Computed values

According to rVV10, Sr2Hf2ZrO8 (No. 12) (remark: doubtful: it includes the strain energy of another functional's geometry) has an energy of mixing from Sr2Hf3O8 and Sr2Zr3O8 in the C2/m structure of 2.998 meV/atom.